First-principles data

Calculations on an O atom (neighbours Zn at 1.87 Å (which has 4 O), Zn at 1.93 Å (4 O), In at 2.07 Å (5 O)) in amorphous InGaZnO$_4$ cooled from the melt at 3 K/ps (pristine structure from quench run 1, 1 eV line broadening, absolute energy scale set by the measured peak of ZnO) with LAK with a full core hole on r2SCAN geometries (remark: such values missed their lab check; a learned potential made the glass) yield a rising-edge energy at 0.25 Mb in the O K-edge absorption spectrum of 531.48 eV, an O K-edge XAS centroid (528–548 eV) of 538.56 eV, an O K-edge NEXAFS peak position (1st of 3) of 532.8 eV, an O K-edge XAS peak position (peak 2 of 3) of 536.8 eV and an O K-edge XANES peak position (peak 3 of 3) of 539.0 eV.

Calculations on an O atom (neighbours Ga at 1.85 Å (which has 4 O), Ga at 1.86 Å (4 O), In at 2.20 Å (6 O)) in amorphous phase of In-Ga-Zn-O with 5:1:3 cation stoichiometry (pristine structure from quench run 2, 1 eV line broadening, absolute energy scale set by the measured peak of ZnO) with r2SCAN with a full core hole (remark: such values missed their lab check; a learned potential made the glass) yield a rising-edge energy at 0.25 Mb in the O K-edge absorption spectrum of 532.30 eV, an O K-edge XAS centroid (528–548 eV) of 538.49 eV, an O K-edge NEXAFS peak position (1st of 2) of 537.3 eV and an O K-edge XAS peak position (peak 2 of 2) of 546.4 eV.

Calculations on an O atom (neighbours Zn at 1.95 Å (which has 4 O), Zn at 2.00 Å (4 O), Zn at 2.02 Å (4 O), Zn at 2.12 Å (3 O); 3.7 Å from the defect) at an O vacancy (charge 0; the missing O was bonded to 2 In and 2 Zn; nearest metals In at 1.4 Å, Zn at 2.1 Å, In at 2.7 Å, Zn at 3.2 Å and Zn at 3.3 Å) in amorphous In-Zn oxide (In:Zn = 1:3) (1 eV broadening, energy scale calibrated to ZnO's measured peak) with r2SCAN with a full core hole (remark: such values missed their lab check; a learned potential made the glass; includes a lasting rearrangement of the glass) yield a rising-edge energy at 0.25 Mb in the O K-edge absorption spectrum of 531.87 eV, an O K-edge XAS centroid (528–548 eV) of 538.18 eV, an O K-edge NEXAFS peak position (1st of 2) of 535.6 eV and an O K-edge XAS peak position (peak 2 of 2) of 543.6 eV.

With r2SCAN with half a core hole, we obtain for the mean spectrum of 8 random O atoms in amorphous In-Ga mixed oxide with a molar In-to-Ga ratio of 1:1 (pristine structure from quench run 4, 1 eV line broadening, absolute energy scale set by the measured peak of ZnO) (remark: such values missed their lab check; a learned potential made the glass) a rising-edge energy at 0.25 Mb in the O K-edge absorption spectrum of 531.94 eV, an O K-edge XAS centroid (528–548 eV) of 538.81 eV, an O K-edge NEXAFS peak position (1st of 2) of 533.8 eV and an O K-edge XAS peak position (peak 2 of 2) of 538.2 eV.

Calculations on an O atom (neighbours Ga at 1.87 Å (which has 4 O), Zn at 1.92 Å (4 O), In at 2.10 Å (5 O), Zn at 2.31 Å (4 O)) in amorphous phase of In-Ga-Zn-O with 3:1:1 cation stoichiometry (pristine structure from quench run 3, 1 eV line broadening, absolute energy scale set by the measured peak of ZnO) with LAK with a full core hole on r2SCAN geometries (remark: such values missed their lab check; a learned potential made the glass) yield a rising-edge energy at 0.25 Mb in the O K-edge absorption spectrum of 532.23 eV, an O K-edge XAS centroid (528–548 eV) of 538.70 eV, an O K-edge NEXAFS peak position (1st of 3) of 534.8 eV, an O K-edge XAS peak position (peak 2 of 3) of 537.4 eV and an O K-edge XANES peak position (peak 3 of 3) of 547.1 eV.

Calculations on an O atom (neighbours Zn at 1.97 Å (which has 5 O), In at 2.10 Å (6 O), Ga at 2.14 Å (5 O), In at 2.23 Å (6 O)) in amorphous In-Ga-Zn oxide (In:Ga:Zn = 4:2:3) (defect-free, quenched sample 2, 1 eV broadening, energy scale calibrated to ZnO's measured peak) with LAK with a full core hole on r2SCAN geometries (remark: such values missed their lab check; a learned potential made the glass) yield a rising-edge energy at 0.25 Mb in the O K-edge absorption spectrum of 531.77 eV, an O K-edge XAS centroid (528–548 eV) of 538.36 eV, an O K-edge NEXAFS peak position (1st of 2) of 534.8 eV and an O K-edge XAS peak position (peak 2 of 2) of 538.8 eV.

With r2SCAN with a full core hole, we obtain for an O atom (neighbours Zn at 1.91 Å (which has 4 O), Zn at 1.93 Å (4 O), In at 2.09 Å (6 O)) in amorphous phase of In-Ga-Zn-O with 1:1:2 cation stoichiometry (pristine structure from quench run 3, 1 eV line broadening, absolute energy scale set by the measured peak of ZnO) (remark: such values missed their lab check; a learned potential made the glass) a rising-edge energy at 0.25 Mb in the O K-edge absorption spectrum of 531.88 eV, an O K-edge XAS centroid (528–548 eV) of 538.12 eV, an O K-edge NEXAFS peak position (1st of 2) of 534.4 eV and an O K-edge XAS peak position (peak 2 of 2) of 537.3 eV.

Calculations on an O atom (of a hydroxyl; neighbours Ga at 1.86 Å (which has 4 O), Ga at 1.92 Å (6 O); H at 0.996 Å; 1.0 Å from the defect) at interstitial H (charge +1; as a hydroxyl; nearest metals Ga at 2.3 Å, Ga at 2.4 Å, Ga at 2.6 Å, Zn at 2.7 Å and In at 2.7 Å) in amorphous phase of In-Ga-Zn-O with 2:2:1 cation stoichiometry (broadening = 1 eV, energy calibrated to expt. ZnO peak) with r2SCAN with a full core hole (remark: such values missed their lab check; a learned potential made the glass) yield a rising-edge energy at 0.25 Mb in the O K-edge absorption spectrum of 534.24 eV, an O K-edge XAS centroid (528–548 eV) of 539.89 eV and a photon energy hν of the single maximum in the O K-edge photoabsorption cross-section of 538.1 eV.